Computed values

- Li2TaVO6 (#146): GW (G₀W₀@PBE) calculated energy gap 4.1 eV
- Ba2TiSnO6 (#25), -0.75% (001) biaxial strain: rigid-ion Morse (force field) (remark: doubtful) E(ε) − E(0) 1.272 meV atom⁻¹, average in-plane stress (tensile positive) -2.054 GPa
- TeMoO6 (#11): SevenNet-l3i5 (machine-learned potential) arithmetic mean of the Voigt and Reuss shear moduli 101.6 GPa, polycrystalline Young's modulus (Hill) 245.9 GPa
- Sc2In2GaN5 (#160), +2% uniaxial deformation along [0001]: DFT-PBEsol m_h* (harmonic average over directions) 0.458 m_0, E(ε) − E(0) 4.995 meV atom⁻¹, uniaxial stress (+ tensile, − compressive) 7.087 GPa